Simulation summary

| Crystal | Space group | Functional | Result |
|---|---|---|---|
| CrF5 | Pbcm | r2SCAN+U+rVV10 shifted to the HSE06 gap | refractive index at 589 nm (along a) 1.89; refractive index at 589 nm (along b) 1.79; refractive index at 589 nm (along c) 1.74 |
| GdSe4SiTl | No. 4 | r2SCAN+rVV10 shifted to the HSE06 gap | refractive index at 589 nm (at 48° from a) 2.78; refractive index at 589 nm (along b) 2.80; refractive index at 589 nm (at 29° from c) 2.82 |
| cupromolybdite (Cu3Mo2O9) | - | r2SCAN shifted to the HSE06 gap | refractive index at 589 nm (along a) 2.08; refractive index at 589 nm (along b) 2.18; refractive index at 589 nm (along c) 2.13 |
| Li2NpO3 | Cmmm | r2SCAN shifted to the HSE06 gap | refractive index at 589 nm (along a) 1.96; refractive index at 589 nm (along b) 1.83; refractive index at 589 nm (along c) 2.32 |
| cesium potassium ruthenium oxide Cs2KRuO4 | No. 82 | r2SCAN shifted to the HSE06 gap | refractive index at 589 nm (across c) 2.04; refractive index at 589 nm (along c) 1.87 |
| rubidium uranium tin sulfide Rb2USnS4 | No. 10 | r2SCAN+rVV10 shifted to the HSE06 gap | refractive index at 589 nm (perpendicular to the ab plane) 2.31; refractive index at 589 nm (along a) 2.70; refractive index at 589 nm (along b) 2.81 |
| lithium pyrophosphate | No. 15 | r2SCAN shifted to the HSE06 gap | refractive index at 589 nm (at 47° from c) 1.52; refractive index at 589 nm (along b) 1.53; refractive index at 589 nm (at 33° from a) 1.53 |
| C10H15CuN3O4 | No. 2 | r2SCAN+rVV10 shifted to the HSE06 gap | refractive index at 589 nm (at 33° from b) 1.56; refractive index at 589 nm (at 17° from c) 1.72; refractive index at 589 nm (at 35° from a) 1.76 |